formula & symmetry & case & functional & remark & result \\
\hline
4H-SiC & P63mc & C on Si's site next to Mg on Si's site, 4H polytype, charge +1, Cs symmetry & RPBE at r2SCAN's lattice & the ground state's spin is unsure & shortest C–C bond length at the defect 1.434 Å \\
ferroelectric orthorhombic HfO$_2$ & - & complex of C substituting for O and C substituting for O, net charge 0, oxygen site of coordination number 4, defect symmetry C1 & r²SCAN & - & carbon–carbon bond distance in the defect centre 1.374 Å; net spin magnetic moment 0 Bohr magnetons \\